## YNi2CuGa4 (R-3m)
PET-OMat-S (machine-learned potential) results
atomic volume: 16 Å³/atom

## Mg2NbPd3 (No. 123)
r2SCAN results
atomic volume: 16 Å³/atom

## Ni3Au2CuSn6 (No. 162)
r2SCAN+rVV10 results
atomic volume: 19 Å³/atom

## RbKNa2Se2 (No. 99)
optB88-vdW results
atomic volume: 30 Å³/atom

## NiSn3 (No. 176)
PBEsol results
atomic volume: 21 Å³/atom

## Co2Ni3Al5 (No. 12)
r2SCAN results
atomic volume: 12 Å³/atom

## Cs2La2Bi2Se (No. 139)
r2SCAN results
atomic volume: 46 Å³/atom

## Ti3Fe2Al (P4/mmm)
PET-OMat-S (machine-learned potential) results
atomic volume: 14 Å³/atom

## Nb4Co3 (P6/mmm)
LDA results
atomic volume: 14 Å³/atom

## Ba2MgZnGe2 (No. 12)
r2SCAN results
atomic volume: 29 Å³/atom

## In8P3Sb5 (No. 8)
PET-MAD-S 1.6+D3(BJ) (machine-learned potential) results
atomic volume: 31 Å³/atom

## CoPt3Ni3 (Cm)
PBEsol results
atomic volume: 13 Å³/atom